Computed values

formula, case, method, remark, result
non-crystalline Ga-Zn oxide of metal composition Ga:Zn = 2:1, "O atom (bonded to 2 Ga and 1 Zn at 1.84 to 2.03 Å), pristine structure from quench run 1", r2SCAN with semicore states, such values missed their lab check; a learned potential made the glass, quadrupole coupling C_Q of ¹⁷O 5.45 MHz
the gas-phase reaction Zr(MeCp)2Me(OMe) + NH3 → Zr(MeCp)2(NH2)(OMe) + CH4, -, r2SCAN-D4//PBE0-D3(BJ), not checked against measurements, reaction enthalpy at 298 K -93.6 kJ/mol
amorphous InGaZnO4 generated with a cooling rate of 3 K/ps, "O atom (bonded to 2 In and 1 Ga at 1.83 to 2.23 Å), pristine structure from quench run 5", r2SCAN with semicore states, such values missed their lab check; a learned potential made the glass, quadrupole coupling C_Q of ¹⁷O 5.31 MHz
c-boron nitride, "As-for-N substitution, zero net charge", HSE06 (partly with r2SCAN force constants) + T-matrix and Boltzmann transport, the same calculation in r2SCAN missed its lab check, lattice thermal conductivity at 300 K (1e17 defects/cm³) 900 W/(m K); lattice thermal conductivity at 300 K (1e18 defects/cm³) 863 W/(m K); lattice thermal conductivity at 300 K (1e19 defects/cm³) 696 W/(m K); lattice thermal conductivity at 300 K (1e20 defects/cm³) 360 W/(m K); lattice thermal conductivity at 300 K (1e21 defects/cm³) 116 W/(m K)
CH2CH2CH2CH2CH ring adsorbed on N/Ti-terminated TiN(100), -, rev-vdW-DF2, this method missed its lab check, formation energy (against CH4(g) and H2(g)) 3.77 eV
amorphous In-Ga-Zn-O (In:Ga:Zn = 4:2:3), "Zn atom (bonded to 4 O at 1.91 to 2.17 Å), pristine structure from quench run 1", LAK on r2SCAN geometries, such values missed their lab check; a learned potential made the glass, quadrupole coupling C_Q of ⁶⁷Zn -21.0 MHz
"B-doped wurtzite AlN (16.7% of cations replaced), dopants in full columns along [0001]", "σ = 0, Al40B8N48 cell, uniform +P → layered hexagonal → −P switching", r²SCAN, the same calculation in r2SCAN+rVV10 missed its lab check; real films switch at far lower fields, intrinsic coercive field from the path's steepest slope (forward) 38.9 MV/cm; intrinsic coercive field from the path's steepest slope (backward) 38.9 MV/cm
organosilicate glass (SiCOH) with one methyl group to each Si (modelled as Si22C22O33H66), "reaction Si-O + HF → Si-F + H-O of one molecule with one Si-O bond, at one 1.62 Å bond picked as typical, with the attacked Si bonded to 3 O and 1 C, and the leaving O to 2 Si at an angle of 150° to the bond, with the molecule beside it, before it reacts", r2SCAN+rVV10, the glass is a bond-switching model, distance from the attacked Si to the leaving O 1.62 Å; distance from the attacked Si to the molecule's F 3.27 Å; distance from the molecule's F to the transferred H 0.97 Å; distance from the leaving O to the transferred H 2.90 Å
RuO2* dissociation to RuO* + O* over the Ru/Si-terminated CsCl-type RuSi(110) slab, -, optB88-vdW//rev-vdW-DF2, "the same calculation in rev-vdW-DF2 missed its lab check; the surface itself rearranges; the barrier may be too low, as DFT didn't follow the whole path; the barrier may be far too high, as the path may not begin at the reactant's lowest pose", activation barrier from the adsorbed reactant 1.85 eV
Ti-O bond breaking by HBr(aq) in TiO2 modeled as a Ti(OH)3-OTi(OH)3 cluster, "3 more waters included explicitly, 1 mol dm⁻³ etchant with its components already associated, metal first takes up the new ligand", PBE0-D3(BJ)/SMD//B3LYP-D4, "this method missed its lab check; the metal has fewer neighbors than in many solids, so may react far more easily than its film; the metal may hold too few waters; ωB97M-V's barriers on metals are below measured ones; forms with a further bridge, which can be much lower, were left out", "Gibbs energy barrier at 25 °C (largest rise from the reactants or any minimum reached first) 57.2 kJ/mol; log10 of the Eyring rate per bond in s⁻¹ (25 °C, 1 mol/L of preassociated etchant) 2.8"
cyclo[C(C)CHCHCHCH] adsorbed on Mo(110), -, rev-vdW-DF2, -, shortest bond from adsorbate C to surface Mo 2.14 Å; longest C-C bond length within the adsorbate 1.53 Å
gas-phase DEA reaction WOF4(AsH3) + e⁻ → WOF3(AsH3) + F⁻, -, r2SCAN-D4//ωB97X-D3(BJ), not checked against measurements, thermochemical threshold energy at 0 K 2.12 eV
aqueous [MoO(H2O2)(O2)2(H2O)], "roughly pentagonal bipyramidal, singlet, ligand bound by 4 O and 1 OH, protonated at O and coordinated O; ligand, in any protonation state: peroxide", B3LYP-D4/C-PCM with no outer waters, -, shortest bond length from Mo to the ligand's O 1.930 Å; longest bond length from Mo to the ligand's O 1.940 Å; bond length from Mo to the ligand's OH 2.608 Å; bond length from Mo to oxo 1.673 Å; bond length from Mo to water 2.136 Å
dmbd adsorbed on Ru(0001), "dmbd: 2,3-dimethylbutadiene", r2SCAN+rVV10//rev-vdW-DF2, the same calculation in rev-vdW-DF2 missed its lab check on binding energies, harmonic free energy of adsorption at 10 Pa (200 °C) -1.63 eV; harmonic free energy of adsorption at 10 Pa (300 °C) -1.33 eV; harmonic free energy of adsorption at 10 Pa (400 °C) -1.04 eV
interstitial C at the coincidence interface of B20 CoSi(001) with N-terminated TiN(111), "one solute atom per 1.15 nm², matched at 6:15 surface cells, rotated by 0°, TiN strained by 1.5% and -2.4%", r²SCAN, "not checked against measurements; an idealized interface, with no sites tried inside the TiN; may not be fully relaxed; the host has moments that may be an artifact; the interface was relaxed in a higher electronic state", free-surface segregation energy from an interstitial site in bulk CoSi (negative if bound) (solute on the TiN fracture surface) -3.83 eV
gas-phase silylation Ru(Me-amd)2(CO)2 + Si2H6 → Ru(Me-amd)(SiH3)(CO)2 + SiH3N(C(CH3)(NCH3))(CH3), "Me-amd: N,N'-dimethylacetamidinate", ωB97X-D3(BJ) (ωB97X-V for some structures), -, reaction entropy at 298 K and 1 bar 21.3 J/(mol K); zero-point contribution to the reaction enthalpy 5.3 kJ/mol
the reaction Ta((CH3)3CN)(N(CH3)2)3(NH3)* → Ta((CH3)3CN)(N(CH3)2)3(NH2)* + H* on N-terminated ε-TaN(10-11), -, harmonic transition-state theory on r2SCAN+rVV10//rev-vdW-DF2, the same calculation in rev-vdW-DF2 missed its lab check on barriers; further bonds break past the saddle, "log10 of the forward rate constant in s⁻¹ (200 °C) 10.6; log10 of the forward rate constant in s⁻¹ (300 °C) 11.1; log10 of the forward rate constant in s⁻¹ (400 °C) 11.4; log10 of the backward rate constant in s⁻¹ (300 °C, per site at unit coverages) -6.6"
gaseous Sn(NMe2)3, name: tris(dimethylamido)tin, ωB97X-D3(BJ), -, Sn-N distance (center to ligand) 2.043 Å; N-Sn-N angle 103 degrees
"OH-terminated SiO2(101) (α-cristobalite, single silanols, 4.9 OH nm⁻²)", "etch step (*O)2HfF2 + HCl(g) → (*O)HfClF2···*OH (HCl adding across the Hf-O back bond; once the site has reacted with 1 HF; Hf in place of the reacting Si atom; the site also has a dative bond to *OH), supercell cross-section 1.63 nm²", rev-vdW-DF2//r2SCAN+rVV10, not checked against measurements, "adsorption energy before reaction (negative if bound) -0.38 eV; reaction energy (from the separated reactants to the product) -0.45 eV; reaction energy (from the separated reactants to the product, at the best site found) -0.59 eV"
interstitial O in amorphous Ga-Zn oxide (Ga:Zn = 1:2), "at a site where it rests at charge 0 as a peroxide ion, with O bonded to Zn at 1.97 Å, Ga at 2.21 Å, Zn at 2.24 Å, and O bonded to Zn at 1.93 Å, Zn at 2.00 Å", r²SCAN, "a learned potential made the glass; not checked against measurements, and a related check on crystals missed; a single hole may be bound too weakly; one site in one model; includes a lasting rearrangement of the glass", transition level below conduction band (-1/-2) 1.02 eV; transition level above valence band (-1/-2) 0.54 eV
clean RuAl(110), "Cl atom (bonded to Al and 2 Ru of the surface) of reacted AlMeCl2 (split into CH3AlCl (on Ru) and Cl (on Al and Ru)), coverage = 1.00/nm2", PBEsol ΔSCF on r2SCAN+rVV10 geometries, not checked against measurements; other products may be lower, "core-level Cl 2p3/2 binding-energy shift (relative to Cl bonded to Al in gaseous AlMeCl2, after adding the adsorbate-free surface's work function) -2.13 eV"
gaseous Ga2(C8H15N2)2(Et)4 (C8H15N2 has SMILES CCC(C)N=C1CCC[N-]1), "from the crystal with space group P21/c, 2 formula units per primitive cell, hypothetical packing copied from the Al analogue", rev-vdW-DF2, -, dipole moment 0.84 D; lowest harmonic wavenumber 29 cm-1; mean Ga-N bond length 2.015 Å; mean Ga-C bond length 2.002 Å
an intermediate of the gas-phase addition Ta((CH3)3CN)(N(CH3)2)3 + BH3 → TaH(BH2NC(CH3)3)(N(CH3)2)3, "singlet, with both the old and the new bonds", ωB97X-D3(BJ), -, B-H distance (bond that the reaction breaks) 1.27 Å; B-H Mayer bond order (bond that the reaction breaks) 0.67; Ta-H distance (bond that the reaction forms) 2.10 Å; Ta-H Mayer bond order (bond that the reaction forms) 0.28; B-N distance (bond that the reaction forms) 1.56 Å; B-N Mayer bond order (bond that the reaction forms) 0.66
lanthanum-doped wurtzite Al0.75Sc0.25N (8.33% of cation sites), "(0001) film, +1% biaxial strain, one Al32Sc12La4N48 SQS", r2SCAN+rVV10, -, effective coordination number of Al 3.9; mean bond length of Al 1.920 Å; effective coordination number of La 4.1; mean bond length of La 2.335 Å; effective coordination number of Sc 4.0; mean bond length of Sc 2.103 Å